Crystal  Symmetry  Case  Functional  Remark  ΔEf [eV]
cubic Ti3Sb  Pm-3n  H_{i}^0, in the titanium-rich limit, using a cell of 32 atoms  DFT-r2SCAN  -  -0.7
trigonal ZrSiC2  P3m1  v_{Si}^0 (site 2 of 2), 32-site supercell, all Δμ = 0 relative to the elemental phases  DFT-r2SCAN  -  5.7
monoclinic MgZnO2  Cm  v_{Mg}^0 (site 3 of 4), 32-site supercell, all Δμ = 0 relative to the elemental phases  DFT (LDA)  doubtful: it includes the strain energy of another functional's geometry  8.9
rhombohedral InGaPAs  R3m  v_{Ga}^0, 28-site supercell, all Δμ = 0 relative to the elemental phases  DFT-PBE  -  3.6
monoclinic Mo4SSe3Te4  Pm  v_{Se}^0 (site 1 of 3), 24-site supercell, all Δμ = 0 relative to the elemental phases  MACE-MPA-0 (machine-learned potential)  doubtful: it includes the strain energy of another functional's geometry  2.7
GeSnO4  Pmn21  neutral O vacancy (next to 3 Ge), 24-atom cell, from the pure elements  DFT-PBEsol  -  4.5
trigonal Ge3Br2I4  P-3m1  v_{Ge}^0 (next to 6 Br), 36-site supercell, all Δμ = 0 relative to the elemental phases  MACE-MPA-0 (machine-learned potential)  doubtful: it includes the strain energy of another functional's geometry  1.4
hexagonal diamond Si  P63/mmc  neutral Li interstitial, 36-atom cell, from the pure elements  optB86b-vdW  doubtful: it includes the strain energy of another functional's geometry  0.2
spinel CuCr2Se4  -  N_{i}^0, 28-site supercell, all Δμ = 0 relative to the elemental phases  PET-OMat-S (machine-learned potential)  -  2.1
YScSi2O7  C2  neutral O vacancy (site 2 of 4), 33-atom cell, from the pure elements  DFT-PBE  -  5.9
Sn2GeSi3N8  C2  neutral Ge-on-Si antisite (site 1 of 2), 28-atom cell, from the pure elements  SevenNet-0 (machine-learned potential)  -  2.3
trigonal Ti2HfCN2  P3m1  v_{Hf}^0, 24-site supercell, all Δμ = 0 relative to the elemental phases  DFT (LDA)  doubtful: it includes the strain energy of another functional's geometry  5.9